Calculated properties

PBEsol run on RbLi2AsCl6 [No. 148] finished: conduction-band effective mass = 1.03 m_e
GAM run on SeO2 [Pmc21], +1% biaxial strain in the (010) plane finished: conduction-band effective mass = 1.28 m_e
HSE06 run on BaSr2MgTe4 [P2/m] (remark: doubtful) finished: conduction-band effective mass = 0.19 m_e
HSE06 run on BAl3P4 [No. 38] finished: conduction-band effective mass = 0.49 m_e
r²SCAN+D3(BJ) run on AlBiO3 [C2/m], +2% biaxial strain in the (001) plane, other dimensions held finished: conduction-band effective mass = 0.74 m_e
HSE06 run on Ca3SnF2 [No. 63], at 2 GPa (remark: doubtful) finished: conduction-band effective mass = 0.55 m_e
rVV10 run on C16H10ZnN4O2 [No. 2], +1.2% uniaxial strain along [100] (remark: doubtful) finished: conduction-band effective mass = 4.84 m_e
PBEsol run on silver dicyanamide [No. 62], +2.4% biaxial strain in the (100) plane (remark: doubtful) finished: conduction-band effective mass = 0.79 m_e
SCAN run on orthorhombic CsPbBr3 [Pnma] finished: conduction-band effective mass = 0.70 m_e
SCAN run on InGa2TeSe2, two-dimensional structure, +1% uniaxial strain in its plane, at right angles to a shortest lattice vector finished: conduction-band effective mass = 0.17 m_e
r²SCAN+rVV10 run on ordered Ga0.2Al0.8As [No. 119], +2% uniaxial strain along [110] (remark: doubtful) finished: conduction-band effective mass = 0.33 m_e
HSE06 run on Pb3CdTe4 [No. 38] finished: conduction-band effective mass = 0.33 m_e
HSE06 run on BaSrTl4Se4 [No. 10] finished: conduction-band effective mass = 0.44 m_e
r²SCAN+rVV10 run on rhombohedral boron nitride, at 1.5 GPa finished: conduction-band effective mass = 0.47 m_e
vdW-DF run on 3R-LaCuO2, +3% biaxial strain in the (11-20) plane, other dimensions held finished: conduction-band effective mass = 0.76 m_e
PBEsol run on Li4Sr4As3P [No. 6] finished: conduction-band effective mass = 0.48 m_e